Computed values

Formula & Space group & System & Method & Remark & Result \\
\hline
monoclinic lutetium titanate (Lu₂Ti₂O₇) & C2/m & temperature: 600 K & r²SCAN & - & lattice contribution to the thermal conductivity 3.0 W m⁻¹ K⁻¹; κL (isotopically pure) 3.0 W m⁻¹ K⁻¹; lattice contribution to the thermal conductivity with 100 nm grains 2.4 W m⁻¹ K⁻¹; thermal diffusivity α (lattice only) 1.1 mm²/s; volumetric heat capacity at constant volume 2.69 MJ/(m³ K); heat-capacity-weighted anharmonic linewidth (% of frequency) 6.3 \\
tetragonal KMnP & P4/nmm & temperature: 300 K & r²SCAN & - & lattice contribution to the thermal conductivity 7.8 W m⁻¹ K⁻¹; κL (isotopically pure) 7.8 W m⁻¹ K⁻¹; lattice contribution to the thermal conductivity with 100 nm grains 5.0 W m⁻¹ K⁻¹; thermal diffusivity α (lattice only) 4.6 mm²/s; volumetric heat capacity at constant volume 1.70 MJ/(m³ K); heat-capacity-weighted anharmonic linewidth (% of frequency) 1.4 \\
Al2Te5 & I4/m & at 600 K & r2SCAN+rVV10 & - & lattice contribution to the thermal conductivity 1.5 W m⁻¹ K⁻¹; κL (isotopically pure) 1.5 W m⁻¹ K⁻¹; lattice contribution to the thermal conductivity with 100 nm grains 1.1 W m⁻¹ K⁻¹; thermal diffusivity α (lattice only) 1.2 mm²/s; volumetric heat capacity at constant volume 1.28 MJ/(m³ K); heat-capacity-weighted anharmonic linewidth (% of frequency) 2.5 \\
rhombohedral CrZr₃S₈ & R3̄m & temperature: 600 K & r2SCAN+rVV10 & metallic, and in good metals electrons carry most of the heat; the lattice part leaves out scattering by electrons, so may be too high & phononic part of the thermal conductivity for heat flow along the crystallographic a axis 3.1 W m⁻¹ K⁻¹; κph ∥ b 3.1 W m⁻¹ K⁻¹; lattice thermal conductivity along the c axis 1.1 W m⁻¹ K⁻¹ \\
rhombohedral Sr₃ScIrO₆ & R3̄c & temperature: 600 K & r²SCAN & - & lattice contribution to the thermal conductivity 3.2 W m⁻¹ K⁻¹; κL (isotopically pure) 3.2 W m⁻¹ K⁻¹; lattice contribution to the thermal conductivity with 100 nm grains 2.7 W m⁻¹ K⁻¹; thermal diffusivity α (lattice only) 1.1 mm²/s; volumetric heat capacity at constant volume 2.87 MJ/(m³ K); heat-capacity-weighted anharmonic linewidth (% of frequency) 3.4 \\
monoclinic Sr₂CaAl₂P₄ & C2/m & temperature: 600 K & r²SCAN & - & phononic part of the thermal conductivity for heat flow along the crystallographic a axis 1.6 W m⁻¹ K⁻¹; κph ∥ b 2.9 W m⁻¹ K⁻¹; lattice thermal conductivity along the c axis 1.3 W m⁻¹ K⁻¹ \\
GaRuO4 & P21/c & at 300 K & r²SCAN & - & phononic part of the thermal conductivity for heat flow along the crystallographic a axis 17 W m⁻¹ K⁻¹; κph ∥ b 15 W m⁻¹ K⁻¹; lattice thermal conductivity along the c axis 17 W m⁻¹ K⁻¹ \\
MgAl2Te2Se2 & P1 & at 300 K & r2SCAN+rVV10 & - & phononic part of the thermal conductivity for heat flow along the crystallographic a axis 5.4 W m⁻¹ K⁻¹; κph ∥ b 5.7 W m⁻¹ K⁻¹; lattice thermal conductivity along the c axis 7.4 W m⁻¹ K⁻¹ \\